Computed values

initially bare TiN(100), with N replaced by 3 F at 5.6 per nm², recoil ejection of F from the surface, single trajectory, F bonded to 3 Ti atoms of the slab and 2.81 Å lower than the highest atom, given 10.77 eV of kinetic energy along the outward normal, 0.71 nm² supercell, T = 0 K; r²SCAN molecular dynamics; local moment μ_F (within atomic spheres, t = 5.21 fs) 0.00 Bohr magnetons; local moment μ_F (within atomic spheres, t = 10.69 fs) 0.00 Bohr magnetons; local moment μ_F (within atomic spheres, t = 15.65 fs) 0.00 Bohr magnetons; local moment μ_F (within atomic spheres, t = 22.46 fs) 0.00 Bohr magnetons; local moment μ_F (within atomic spheres, t = 30.44 fs) 0.00 Bohr magnetons; local moment μ_F (within atomic spheres, t = 37.9 fs) 0.00 Bohr magnetons